{"formula": "ZrTiGe2", "sg": "R-3m", "case": "+0.8% uniaxial strain along [0001]", "xc": "PBE", "remark": "doubtful", "average Fermi velocity [10⁵ m/s]": 3.688}
{"formula": "ScBiO₃", "sg": "R3c, rhombohedral", "xc": "PBEsol", "calculated minimum vertical band gap [eV]": 3.130}